Calculated properties

formula & symmetry & system & theory & IP [eV] \\
\hline
ordered CuAlTe1.5S0.5(101) surface & C2 & - & r2SCAN+rVV10 & 5.17 \\
VBaO3Br(101) surface & Pnma & - & r²SCAN & 7.36 \\
ordered Hf0.5Zr0.5O2(1-11) surface & P-1 & - & r²SCAN & 6.87 \\
InAlN2 & Pna21 & (100) surface & r2SCAN+rVV10 & 5.43 \\
ZnCuLiTe2(114) surface & P-4m2 & - & r²SCAN & 4.41 \\
Fr2Mo2O7 & P-1 & (001) surface & r²SCAN & 7.09 \\
YInTe2 & R-3m & (0001) surface & r2SCAN+rVV10 & 3.88 \\
Ag7HgAsO8STe2(001) surface & P21 & - & r²SCAN & 6.18 \\
alpha-As2Te3 & C2/m & (100) surface & r2SCAN+rVV10 & 4.87 \\
NbBiO4(010) surface & Pnna & - & r²SCAN & 5.56 \\
Bi3Sr5O(100) surface & I4/mcm & - & r2SCAN+rVV10 & 2.68 \\
SrHfAs2O8(101) surface & C2/m & - & r²SCAN & 7.40 \\
YSb3Te6(10-1) surface & P21/m & - & r2SCAN+rVV10 & 4.31 \\
TaBiSr2O6(10-1) surface & P21/c & - & r²SCAN & 4.24 \\
ordered Ba1.5Sr0.5In2O5(102) surface & P42/mmc & - & r²SCAN & 4.04 \\
Pa4Lu3LaO16(112) surface & P-4m2 & - & r²SCAN & 6.38 \\